Formula; Symmetry; Case; Method; Remark; Result
hexagonal La₂O₃; P3̄m1; defect pair of N on the O site and the H interstitial, charge -1, spin 1/2, on the O site with 6 La at a mean 2.73 Å, about C3v symmetry; HSE06; this charge is never the stable one; "net spin on all the H atoms 0.19 electrons; net spin on all the La atoms 0.41 electrons; net spin on all the N atoms 0.05 electrons; net spin on all the O atoms 0.35 electrons"
HfO₄Zr; Pc; defect pair of Ta on the Hf site and the H interstitial, polar orthorhombic phase, Hf and Zr in alternate (001) planes, charge -1, spin 1/2, about C1 symmetry; HSE06; -; "net spin on all the H atoms 0.05 electrons; net spin on all the Hf atoms 0.03 electrons; net spin on all the O atoms 0.22 electrons; net spin on all the Ta atoms 0.67 electrons; net spin on all the Zr atoms 0.04 electrons"